DFT results

TiBi2S6 (space group Fdd2), -1.5% biaxial strain in the (001) plane / LDA / energy relative to the unstrained cell: 1.430 meV/atom / mean in-plane stress, positive in tension: -0.549 GPa